{"formula": "Ba₂Pt₄Zn₃Sn", "sg": "No. 115", "xc": "r²SCAN", "colour CIELAB (L*)": 81, "colour CIELAB (a*)": 0.00, "colour CIELAB (b*)": 14, "colour CIELAB (C*)": 14}
{"formula": "Cs₂RbBr₃", "sg": "No. 71", "xc": "r2SCAN+rVV10", "energy above hull [meV/atom]": 34, "cohesive energy [eV/atom]": 3.14, "density [g/cm³]": 3.65}
{"formula": "CaLaY", "sg": "No. 129", "xc": "r²SCAN", "elastic constant (C11) [GPa]": 53.2, "elastic constant (C12) [GPa]": 1.8, "elastic constant (C13) [GPa]": 18.7, "elastic constant (C33) [GPa]": 38.6, "elastic constant (C44) [GPa]": 21.1, "elastic constant (C66) [GPa]": 8.4}
{"formula": "CaAuF₄", "sg": "No. 140", "xc": "r²SCAN", "sizes of spin moments (with spin-orbit coupling, Au) [μB]": 0.56}